Simulation summary

With DFT (r2SCAN), we obtain for BaO3Pt in Pnma, orthorhombic a modulus of elasticity in shear of 39 GPa and an elastic modulus of 100 GPa. With DFT (r2SCAN), we obtain for YAuGe in P63mc a modulus of elasticity in shear of 49 GPa and an elastic modulus of 127 GPa. With DFT (r2SCAN), we obtain for Sc3AuZn2N in Fd-3m a modulus of elasticity in shear of 64 GPa and an elastic modulus of 162 GPa. With DFT (r2SCAN), we obtain for LaMnNb15O48Sr7 in P1, triclinic a modulus of elasticity in shear of 66 GPa and an elastic modulus of 169 GPa. With r²SCAN+rVV10, we obtain for PdHfF8 in C2/m a modulus of elasticity in shear of 21 GPa and an elastic modulus of 54 GPa. Calculations on AsIn4Se3 in I4/mmm, tetragonal with r²SCAN+rVV10 yield a modulus of elasticity in shear of 28 GPa and an elastic modulus of 73 GPa. Calculations on As4Ga12P7Sb in Cm, monoclinic with r²SCAN+rVV10 yield a modulus of elasticity in shear of 51 GPa and an elastic modulus of 126 GPa. Calculations on Ge3Mo2O12 in C2/c, monoclinic with r²SCAN+rVV10 yield a modulus of elasticity in shear of 48 GPa and an elastic modulus of 123 GPa. With DFT (r2SCAN), we obtain for Mg12S11Te in P2_1/m, monoclinic a modulus of elasticity in shear of 54 GPa and an elastic modulus of 130 GPa. With r²SCAN+rVV10, we obtain for AuCsIn3Tl in P4/mmm, tetragonal a modulus of elasticity in shear of 12 GPa and an elastic modulus of 30 GPa. With DFT (r2SCAN), we obtain for Lu2Be17 in R-3m a modulus of elasticity in shear of 132 GPa and an elastic modulus of 285 GPa. Calculations on CuRhSm2 in P2_1/m, monoclinic with DFT (r2SCAN) yield a modulus of elasticity in shear of 24 GPa and an elastic modulus of 65 GPa.